compound  case  theory  remark  electric quadrupole coupling constant C_Q of the O-17 nucleus [MHz]  quadrupole asymmetry parameter η
amorphous InGaZnO4  O atom (bonded to 2 Ga and 1 Zn; to 1 In, 2 Ga and 1 Zn without the defect; 3.25 Å from the defect) at an O vacancy holding two H (charge +2; as one H on metal and a hydroxyl; the missing O was bonded to 2 Ga and 1 Zn; nearest metals Ga at 1.8 Å, Ga at 1.9 Å, Zn at 2.5 Å, Zn at 3.9 Å and Ga at 3.9 Å)  r2SCAN  such values missed their lab check; a learned potential made the glass  3.70  0.57
amorphous In-Ga-Zn-O (In:Ga:Zn = 4:2:3)  O atom (bonded to 2 In and 1 Ga; 2.56 Å from the defect) at an O vacancy (charge +2; the missing O was bonded to 2 In and 2 Ga; nearest metals Ga at 2.3 Å, In at 2.3 Å, Ga at 2.6 Å, In at 2.6 Å and In at 3.4 Å)  r2SCAN  such values missed their lab check; a learned potential made the glass  4.97  0.37